First-principles data

SiO₂(101) (α-cristobalite, single SiOH: 4.9 nm⁻²), In atom (in CH2In; bonded to C, and to 2 O of the surface) of the adsorbed product of the step O-InMe2* → O-In(CH2)* + CH4 (earlier: InMe3 binds at O-H and loses Me as CH4), coverage 0.61 per nm² / PBEsol ΔSCF on r2SCAN+rVV10 geometries (remark: not checked against measurements; the product may have lower forms) / binding-energy shift ΔE_B of the In 3d5/2 peak from In with 3 C neighbours in trimethylindium vapour 0.39 eV
pristine InP(110), surface In atom (bonded to 3 P, and to O of the adsorbate; 0.5 Å below the adsorbate-free surface's top heavy atom) beside intact adsorbed HCOOH, coverage 0.68 per nm² / PBEsol ΔSCF on r2SCAN+rVV10 geometries (remark: its lab check passed, but had no case like this) / XPS chemical shift of In 3d5/2 from the substrate component 0.13 eV
bare bixbyite In2O3(111), surface In atom (bonded to 4 O, and to Cl of the adsorbate; 0.9 Å below the adsorbate-free surface's top heavy atom) beside reacted TaCl5 (split into Cl4Ta (on In and O) and Cl (on In)), coverage 0.56 per nm² / HSE06 ΔSCF on r2SCAN+rVV10 geometries (remark: its lab check passed, but had no case like this; other products may be lower) / XPS chemical shift of In 3d5/2 from the substrate component 0.48 eV
(0001)-oriented β-Si₃N₄ with surface concentrations of 6.0 × 10¹⁴ OH/cm² and 6.0 × 10¹⁴ NH/cm², In atom (bonded to 3 C, and to O of the surface) of intact adsorbed InMe3, coverage 0.67 per nm² / r2SCAN ΔSCF on r2SCAN+rVV10 geometries (remark: not checked against measurements; the surface is metastable, as it has a lower form) / binding-energy shift ΔE_B of the In 3d5/2 peak from In with 3 C neighbours in trimethylindium vapour -0.99 eV / In 3d5/2 ΔBE (initial state) relative to In bonded to 3 C in gaseous trimethylindium (TMIn) -0.02 eV / screening part of the In 3d5/2 shift with respect to In bonded to 3 C in gaseous trimethylindium -0.97 eV
fluorinated (-111) facet of m-HfO₂ (θ_F = 18.3 nm⁻²), In atom (bonded to 2 C, and to F of the surface) of intact adsorbed InMe3, coverage 0.76 per nm² / PBEsol ΔSCF on r2SCAN+rVV10 geometries (remark: not checked against measurements; the surface is metastable, as it has a lower form; partly dissociated, with a bond stretched by over 18%; at best metastable, as a reacted form is lower; a bond of the surface opens) / binding-energy shift ΔE_B of the In 3d5/2 peak from In with 3 C neighbours in trimethylindium vapour 1.54 eV
(0001)-oriented wurtzite-phase ZnO, surface-hydroxylated to 5.6 bridging OH groups/nm², In atom (in C4H10In; bonded to 2 C, and to 2 O of the surface) of the adsorbed product of the step O-H* + InEt3 → O-InEt2* + C2H6, coverage 0.92 per nm² / r2SCAN ΔSCF on r2SCAN+rVV10 geometries (remark: not checked against measurements; the slab has an unscreened polarization field; the product may have lower forms) / core-level In 3d5/2 binding-energy shift (relative to In bonded to 3 C in gaseous InEt3) -2.83 eV / initial-state part of the In 3d5/2 shift (relative to In bonded to 3 C in gaseous InEt3) -1.75 eV / final-state (screening) part of the In 3d5/2 shift (relative to In bonded to 3 C in gaseous InEt3) -1.08 eV
pristine In₀.₅Ga₀.₅As(110), surface In atom (bonded to 2 As, and to 2 O of the adsorbate; 0.7 Å below the adsorbate-free surface's top heavy atom) beside intact adsorbed RuO4, coverage 0.69 per nm² / HSE06 ΔSCF on r2SCAN+rVV10 geometries (remark: its lab check passed, but had no case like this; the alloy is an ordered stand-in; a bond of the surface opens) / XPS chemical shift of In 3d5/2 from the substrate component 0.49 eV
bare InAs(110), surface In atom (bonded to 3 As, and to N of the adsorbate; 0.2 Å below the adsorbate-free surface's top heavy atom) beside the adsorbed product of the step Hf(NMe2)4 → Hf(NMe2)3* + NMe2*, coverage 0.64 per nm² / HSE06 ΔSCF on r2SCAN+rVV10 geometries (remark: its lab check passed, but had no case like this; the product may have lower forms) / XPS chemical shift of In 3d5/2 from the substrate component -0.35 eV